Within r²SCAN, IrHoSi<sub>3</sub> in I4mm is found to have a volume of 17 Å³/atom. Within VASP (PBEsol with hybrid band edges), Ge, doped with 10^20 cm⁻³ Ga, grown at 750 °C is found to have a log10 of the holes per cm³ of 20.00, an acceptor level of 0.00817 eV and a log10 of the compensating charge per cm³ of 12.64.